Simulation summary

Calculations on 2H delafossite InAgO<sub>2</sub> with DFT-r2SCAN yield a hole mass (in the ab plane) of 1.8 m_e and a hole mass (along c) of 2.8 m_e.